First-principles data

At the r2SCAN level, non-defect Zn-O bond near the interface of a-InGaZnO4 covered by a-HfO2 (0.4 Å into the amorphous HfO2 from interface 1, total charge 0, reaction: Zn-O + H2 → Zn-H + H-O) (remark: one path at one site in one model; the reactants have a lower arrangement; not checked against measurements) shows an energy of the initial state with respect to the neutral site plus free H2 of 1.45 eV.
At the r2SCAN level, oxygen vacancy (V_O) close to the interface between amorphous ZrO2 and amorphous Al2O3 (0.1 Å into the amorphous Al2O3 from interface 1, total charge 0, reaction: the O vacancy + H2 → 2 H on its cations) (remark: one path at one site in one model; the start was held apart, and is no minimum; the H2 is bound to the site; not checked against measurements) shows an energy of the initial state with respect to the neutral site plus free H2 of 0.71 eV.
At the r2SCAN level, a regular Al-O bond near the interface of Al2O3 on GaN(0001) (1.6 Å into the amorphous Al2O3 from interface 1, the Ga face, (0001), of GaN against Al2O3, total charge 0, reaction: among the atoms of Al-O + H2, a step that breaks Ga-O, O-Al and H-H and forms Ga-H and O-H) (remark: one path at one site in one model; not checked against measurements) shows an energy of the initial state with respect to the neutral site plus free H2 of 0.86 eV and an energy of the final state with respect to the neutral site plus free H2 of 1.36 eV.
According to RPBE, V_O near the interface of amorphous SiO2 deposited on monolayer MoS2 (2.5 Å into the amorphous SiO2 from interface 1, total charge 0, reaction: Si-Si + H2 → Si-H + H-Si) (remark: one path at one site in one model; not checked against measurements) has an energy of the initial state with respect to the neutral site plus free H2 of 0.01 eV, an energy of the transition state with respect to the neutral site plus free H2 of 2.12 eV and an energy of the final state with respect to the neutral site plus free H2 of -1.21 eV.
At the r2SCAN level, an O vacancy near the interface of Hf0.5Zr0.5O2/SiO2 on the Si(001) substrate (0.1 Å into the amorphous Hf0.5Zr0.5O2 from interface 2, the first interface of SiO2 with Hf0.5Zr0.5O2, total charge 0, reaction: the O vacancy + H2 → 2 H on its cations) (remark: one path at one site in one model; not checked against measurements) shows an energy of the initial state with respect to the neutral site plus free H2 of 1.10 eV, an energy of the transition state with respect to the neutral site plus free H2 of 1.23 eV and an energy of the final state with respect to the neutral site plus free H2 of -0.59 eV.
According to r2SCAN+rVV10, oxygen vacancy (V_O) close to the interface between amorphous HfO2 and amorphous In2O3 (1.0 Å into the amorphous HfO2 from interface 1, total charge 0, reaction: the O vacancy + H2 → 2 H on its cations) (remark: one path at one site in one model; an end point may not be fully relaxed; may include a change elsewhere in the stack; not checked against measurements) has an energy of the initial state with respect to the neutral site plus free H2 of 0.92 eV.
At the RPBE level, non-defect In-O bond near the interface of a-InGaZnO4 covered by a-SiO2 (1.8 Å into the amorphous InGaZnO4 from interface 1, total charge 0, reaction: In-O + H2 → In-H + H-O) (remark: one path at one site in one model; not checked against measurements) shows an energy of the initial state with respect to the neutral site plus free H2 of 1.25 eV, an energy of the transition state with respect to the neutral site plus free H2 of 1.53 eV and an energy of the final state with respect to the neutral site plus free H2 of 1.48 eV.
At the HSE06 level, a normal As-As bond close to the interface between Al2O3 and the As-terminated In0.5Ga0.5As(001) surface (1.2 Å into the In0.5Ga0.5As from interface 2, the lower As-terminated (001) face of In0.5Ga0.5As against Al2O3, total charge 0, reaction: As-As + H2 → As-H + H-As) (remark: one path at one site in one model; not checked against measurements) shows an energy of the initial state with respect to the neutral site plus free H2 of 0.13 eV and an energy of the final state with respect to the neutral site plus free H2 of 0.05 eV.
According to HISS, non-defect Zn-O bond near the interface of a-InGaZn4O7 covered by a-HfO2 (1.9 Å into the amorphous InGaZn4O7 from interface 2, total charge 0, reaction: Zn-O + H2 → Zn-H + H-O) (remark: one path at one site in one model; may include a change elsewhere in the stack; not checked against measurements) has an energy of the initial state with respect to the neutral site plus free H2 of 0.16 eV, an energy of the transition state with respect to the neutral site plus free H2 of 0.91 eV and an energy of the final state with respect to the neutral site plus free H2 of 0.71 eV.
At the r2SCAN level, an O vacancy near the interface of orthorhombic HfO2(100) on amorphous SiO2 (0.7 Å into the orthorhombic HfO2 from interface 1, total charge 0, reaction: among the atoms of the O vacancy + H2, a step that breaks O-Si and forms Hf-O and Hf-H) (remark: one path at one site in one model; the start was held apart, and is no minimum; not checked against measurements) shows an energy of the initial state with respect to the neutral site plus free H2 of -0.22 eV.
At the r2SCAN+rVV10 level, non-defect Ga-O bond near the interface of a-In3GaZn2O8 covered by a-Al2O3 (0.4 Å into the amorphous Al2O3 from interface 1, total charge 0, reaction: Ga-O + H2 → Ga-H + H-O) (remark: one path at one site in one model; not checked against measurements) shows an energy of the initial state with respect to the neutral site plus free H2 of 0.16 eV, an energy of the transition state with respect to the neutral site plus free H2 of 1.59 eV and an energy of the final state with respect to the neutral site plus free H2 of 1.42 eV.
At the r2SCAN+rVV10 level, V_O defect in the interface region of GeO2 on Ge(001) (5.1 Å into the amorphous GeO2 from interface 2, total charge 0, reaction: Ge-Ge + H2 → Ge-H + H-Ge) (remark: one path at one site in one model; may include a change elsewhere in the stack; not checked against measurements) shows an energy of the initial state with respect to the neutral site plus free H2 of -0.10 eV, an energy of the transition state with respect to the neutral site plus free H2 of 1.44 eV and an energy of the final state with respect to the neutral site plus free H2 of -0.96 eV.